{"formula": "bare W(110)", "case": "surface W atom (bonded to 10 W, and to Cl and Si of the adsorbate; 0.1 Å above the adsorbate-free surface's top heavy atom; one of 2 alike) beside the adsorbed product of the step SiCl4 → SiCl3* + Cl*, coverage 0.88 per nm²", "xc": "PBEsol ΔSCF on r²SCAN+rVV10 geometries", "remark": "its lab check passed, but had no case like this; the product may have lower forms", "core-level W 4f7/2 binding energy (from the Fermi level, calibrated to one measured line) [eV]": 31.32, "core-level W 4f7/2 binding-energy shift (relative to the substrate's own line) [eV]": -0.07}
{"formula": "cubic ZnSe", "case": "iridium substitutional on zinc", "xc": "r²SCAN", "Bader charge of the Ir atom (defect charge +2) [e]": 0.32, "Bader charge of the Ir atom (defect charge 0) [e]": 0.25, "Bader charge of the Ir atom (defect charge -1) [e]": 0.01}
{"formula": "gaseous Mn(O2CH)2", "case": "name: bis(formato)manganese", "xc": "binary-encounter-Bethe (BEB) theory on Hartree-Fock orbitals with an ωB97M-V threshold", "remark": "not checked against measurements", "total electron-impact ionization cross section at 12 eV [Å²]": 0.0907, "total electron-impact ionization cross section at 15 eV [Å²]": 0.675, "total electron-impact ionization cross section at 20 eV [Å²]": 2.37}
{"formula": "amorphous Ga-Zn oxide (Ga:Zn = 1:5)", "case": "O atom (neighbours Zn at 1.94 Å (which has 3 O), Zn at 1.95 Å (4 O), Zn at 1.98 Å (4 O), Zn at 2.02 Å (4 O); 2.9 Å from the defect) at an O vacancy holding one H (charge 0; as H on metal; the missing O was bonded to 1 Ga and 2 Zn; nearest metals Ga at 1.6 Å, Zn at 1.9 Å, Zn at 1.9 Å, Zn at 2.9 Å and Ga at 3.2 Å)", "xc": "HSE06 on r²SCAN geometries", "remark": "a learned potential made the glass; it may ionize in a larger cell; this form is never the stable one in HSE06", "net s spin on the atom (in its PAW sphere) [electrons]": 0.007, "net p spin on the atom (in its PAW sphere) [electrons]": 0.053}
{"formula": "wurtzite GaN", "case": "defect pair of a tin substitutional on gallium and a beryllium substitutional on gallium, charge 0, atom: Sn with 4 N at 2.03 to 2.08 Å, part of the defect", "xc": "r²SCAN", "Bader charge of Sn (ground state) [e]": 1.99}
{"formula": "baddeleyite-type HfO2", "case": "defect pair of a silicon substitutional on hafnium and a silicon substitutional on hafnium, spin-polarized, total moment 1 μB at charge state -1 and 0 μB at charge state -2", "xc": "HSE", "remark": "one charge is never the lowest (negative U)", "mass-weighted displacement ΔQ between the charge states (-1/-2) [amu^½ Å]": 2.23, "largest displacement of an atom between the charge states (-1/-2) [Å]": 0.20}
{"formula": "pristine rutile SnO2(110)", "case": "O atom (in CHO2; bonded to C, and to Sn of the surface; one of 2 alike) of reacted HCOOH (split into CHO2 (on Sn) and H (on O)), adsorbed at an areal density of 0.78/nm²", "xc": "r²SCAN+rVV10", "remark": "other products may be lower", "bond length O-C [Å]": 1.26, "bond length O-Sn (to the surface) [Å]": 2.14, "height above the adsorbate-free surface's top heavy atom [Å]": 0.6}
{"formula": "the reaction SiClCH2CHCH2* → CH2CHCH2* + SiCl* on Co/Si-terminated CoSi2(110)", "xc": "r²SCAN+rVV10//rev-vdW-DF2", "remark": "the same calculation in rev-vdW-DF2 missed its lab check; the surface itself rearranges", "activation barrier from the adsorbed reactant [eV]": 1.07}
{"formula": "YAG (Y3Al5O12)", "sg": "No. 230", "case": "iron in an interstitial position", "xc": "r²SCAN with HSE06 band edges", "remark": "a lower state may be missing; less sure for a partly filled d or f shell; a charge may not be stable; the host's gap may be too narrow", "transition level above valence band (+1/0) [eV]": 5.61, "transition level below conduction band (+1/0) [eV]": 0.65, "transition level above valence band (0/-1) [eV]": 5.64, "transition level below conduction band (0/-1) [eV]": 0.62}
{"formula": "wurtzite ZnO", "sg": "No. 186", "case": "platinum substitutional on zinc, charge -1, 1 unpaired electron, off-site Pt, no free-carrier scattering, 1×10²⁰ cm⁻³, direction-averaged", "xc": "r²SCAN + T-matrix and Boltzmann transport", "remark": "this method missed its lab check on dopants that give free carriers; leaves out scattering by the defect's spin or reorientation", "lattice thermal conductivity at 300 K (with only the defect's mass change) [W/(m K)]": 30.7}
{"formula": "intermediate in the aqueous oxidation of the Ge-Ge bond of Ge(OH)2F-GeH3 (a cluster model of germanium) by HO2⁻", "case": "3 further explicit waters, etchant at 1 mol/L, multistep oxidation; at this point: adduct", "xc": "B3LYP-D4/C-PCM", "Ge-Ge distance (bond to the leaving group) [Å]": 2.440}
{"formula": "amorphous In-Ga-Zn oxide (In:Ga:Zn = 1:1:4)", "case": "O atom (neighbours Zn at 1.91 Å (which has 4 O), Zn at 1.93 Å (3 O), Zn at 2.16 Å (4 O), In at 2.22 Å (6 O); 2.67 Å from the defect) at an O vacancy with one H 2.3 Å away (charge 0; as H on metal; the missing O was bonded to 1 In and 3 Zn; the metals nearest to the vacant site are Zn at 1.7 Å, Zn at 1.8 Å, Zn at 1.8 Å, In at 2.3 Å and Ga at 3.6 Å)", "xc": "r²SCAN", "remark": "a learned potential made the glass; it may ionize in a larger cell; this form is never the stable one in HSE06", "net s spin on the atom (in its PAW sphere) [electrons]": 0.001, "net p spin on the atom (in its PAW sphere) [electrons]": 0.042}
{"formula": "COH(ads) → CO(ads) + H(ads) on HfN(100) with mixed Hf/N termination", "xc": "r²SCAN+rVV10//rev-vdW-DF2", "remark": "the same calculation in rev-vdW-DF2 missed its lab check", "activation barrier from the adsorbed reactant [eV]": 0.88}
{"formula": "V_O + H near the SiO2/Si(001) interface", "case": "a-SiO2 side of interface 1, d = 0.5 Å", "xc": "HSE", "remark": "one site in one model", "net spin moment (charge state 0) [μB]": 1, "length of the H atom's shortest bond, to Si (charge state 0) [Å]": 1.470, "intrinsic atomic orbital (IAO) charge of the H atom (charge state 0) [e]": -0.15, "largest Hirshfeld spin of one atom, on Si (charge state 0) [μB]": 0.46}
{"formula": "reaction Rh(EtCp)(cod)* → Rh(cyclo[C(CHCH3)CHCHCHCH])(cod)* + H* on Rh(211) precovered with 7.9 O per nm²", "case": "1.78 nm² cell, cod: 1,5-cyclooctadiene", "xc": "optB88-vdW//rev-vdW-DF2", "remark": "the same calculation in rev-vdW-DF2 missed its lab check on clean surfaces' barriers; the barrier may be too high, as the path starts above the reactants' lowest state; the surface itself rearranges; the layer rearranges into a higher form than its reference, and a lower one may exist; any barrier to entering the layer is left out", "energy of the transition state relative to the gas-phase reactant [eV]": -0.31}
{"formula": "t-HfO2 (101) slab in vacuum (P42/nmc, 6 cation layers)", "case": "Miller indices based on a 3.6 × 3.6 × 5.2 Å unit cell, unpassivated, 2 In_Hf + 1 V_O per 45 Å² cell, In in the surface cation layer", "xc": "r²SCAN on r²SCAN+rVV10 geometries", "remark": "the same calculation in r2SCAN+rVV10 missed its lab check; includes the doped film's leaving its phase; the doped film is only metastable with the dopants in the middle; includes a rearrangement of a face with the dopants in the middle", "segregation energy from the film's middle (negative if favorable) [eV per In]": -1.117}